First-principles data

PET-OMAD-S (machine-learned potential) gives triclinic ordered Mo0.75W0.25O3 (P1, triclinic) (+3% biaxial strain parallel to (001)) an E(ε) − E(0) of 2.450 meV atom⁻¹ and an average in-plane stress (tensile positive) of 0.459 GPa. GGA-PBEsol predicts that tetragonal Li2AgZn (P4/mmm, tetragonal) (6 GPa) has an atomic volume of 13.3 Å³ per atom. GGA-PBEsol gives orthorhombic AlBN2 (Pmn21, orthorhombic) (biaxially strained by -1.5% in the (001) plane, cell otherwise fixed) a calculated direct band gap of 4.624 eV. r²SCAN+D3(BJ)-ATM predicts that orthorhombic CsRb4I2Cl3 (Immm, orthorhombic) has a heat of formation of -2.11 eV per atom.